Pd5PtGe3 (Amm2, orthorhombic), (010) surface, thickness t = 5.8 Å
functional: MACE-MPA-0 (machine-learned potential)
E_surf: 1.26 J/m2

Ge3C (P-6m2), (11-20) surface, 9.0 Å film
functional: PBEsol
E_surf: -0.03 J/m2

L12 TiCo3 (Pm-3m, cubic), (111) surface, thickness t = 10.2 Å
functional: PET-OMat-S (machine-learned potential)
E_surf: 2.24 J/m2

HfN (P63/mmc), (10-10) surface, 5.4 Å film
functional: PBEsol
E_surf: 2.32 J/m2

CuO (P42/mmc), (101) surface, 7.7 Å film
functional: r2SCAN
remark: doubtful: it includes the strain energy of another functional's geometry
E_surf: 0.86 J/m2

hafnium titanate (HfTiO4) (Pc, monoclinic), (010) surface, thickness t = 9.4 Å
functional: SevenNet-l3i5 (machine-learned potential)
E_surf: 0.88 J/m2

alpha-zirconium monosilicide, (010) surface, thickness t = 9.4 Å
functional: PBEsol
E_surf: 2.04 J/m2

Ni2GeSi (Pmc21, orthorhombic), (010) surface, thickness t = 16.9 Å
functional: PBE
remark: doubtful: it includes the strain energy of another functional's geometry
E_surf: 1.91 J/m2

PdZn (R-3m, rhombohedral), (11-20) surface, thickness t = 5.7 Å
functional: SevenNet-l3i5 (machine-learned potential)
E_surf: 1.47 J/m2

MgZnO2 (Pmmn, orthorhombic), (100) surface, thickness t = 4.6 Å
functional: revTPSS
remark: doubtful: it includes the strain energy of another functional's geometry
E_surf: 2.12 J/m2

TlAlPAs (P3m1, trigonal), (11-20) surface, thickness t = 10.3 Å
functional: optB86b-vdW
remark: doubtful: it includes the strain energy of another functional's geometry
E_surf: 0.49 J/m2

TiGe (P63/mmc, hexagonal), (0001) surface, thickness t = 15.2 Å
functional: r2SCAN
remark: doubtful: it includes the strain energy of another functional's geometry
E_surf: 1.31 J/m2

Ni2AuInBi (P3m1, trigonal), (11-20) surface, thickness t = 6.5 Å
functional: SevenNet-0 (machine-learned potential)
E_surf: 0.77 J/m2

ScInAlN3 (P3m1, trigonal), (11-20) surface, thickness t = 9.4 Å
functional: PBEsol
E_surf: 2.19 J/m2

MnP-type palladium monogermanide, (001) surface, thickness t = 6.3 Å
functional: PET-MAD-S 1.6 (machine-learned potential)
E_surf: 1.19 J/m2

orthorhombic tungsten monophosphide, (100) surface, thickness t = 11.5 Å
functional: PET-OMat-S (machine-learned potential)
E_surf: 2.14 J/m2

alpha-titanium (P63/mmc, hexagonal), (0001) surface, thickness t = 4.6 Å
functional: WC
remark: doubtful: it includes the strain energy of another functional's geometry
E_surf: 2.03 J/m2
measured: Ti (P63/mmc): mean surface energy = 1.7 J/m²

MgTaNbO6 (P42nm, tetragonal), (100) surface, thickness t = 4.8 Å
functional: PBE
E_surf: 0.84 J/m2

Li2AgPd (Fm-3m, cubic), (110) surface, thickness t = 6.3 Å
functional: LDA
E_surf: 1.06 J/m2

HfZr2N3 (I4/mmm), (001) surface, 20.4 Å film
functional: PBE
remark: doubtful: it includes the strain energy of another functional's geometry
E_surf: 1.38 J/m2

PtNiGe2 (Pmc21, orthorhombic), (010) surface, thickness t = 18.2 Å
functional: PET-OMat-S (machine-learned potential)
E_surf: 1.45 J/m2

HgZnS2 (P63mc, hexagonal), (10-10) surface, thickness t = 10.2 Å
functional: PBEsol
E_surf: 0.35 J/m2

Pt2S2SeTe (Cm, monoclinic), (010) surface, thickness t = 7.5 Å
functional: PBE
remark: doubtful: it includes the strain energy of another functional's geometry
E_surf: 0.97 J/m2

HfTiSi4 (Amm2, orthorhombic), (010) surface, thickness t = 7.2 Å
functional: vdW-DF-C09
remark: doubtful: it includes the strain energy of another functional's geometry
E_surf: 2.37 J/m2

ScAl3N4 (P3m1, trigonal), (11-20) surface, thickness t = 4.8 Å
functional: PBEsol
E_surf: 2.00 J/m2

TiNbRu2 (P4/mmm), (110) surface, 4.4 Å film
functional: PET-OMat-S (machine-learned potential)
E_surf: 2.18 J/m2

Ta3GeSi5 (C2), (001) surface, 6.6 Å film
functional: PET-OMat-S (machine-learned potential)
E_surf: 2.03 J/m2

KMnS2 (C2/c, monoclinic), (001) surface, thickness t = 7.3 Å
functional: SevenNet-0 (machine-learned potential)
E_surf: 0.46 J/m2

fcc strontium, (001) surface, thickness t = 12.0 Å
functional: r2SCAN+D3(BJ)
remark: doubtful: it includes the strain energy of another functional's geometry
E_surf: 0.41 J/m2

VMo2GeSi5 (Cm), (010) surface, 9.0 Å film
functional: r2SCAN
remark: doubtful: it includes the strain energy of another functional's geometry
E_surf: 2.09 J/m2

IrCoNiSi6 (Imm2), (100) surface, 7.6 Å film
functional: PBEsol
E_surf: 1.72 J/m2

Ta (Im-3m), (110) surface, 16.4 Å film
functional: PBE
E_surf: 2.31 J/m2
measured: Ta (bcc, Im-3m): mean surface energy = 2.8 J/m²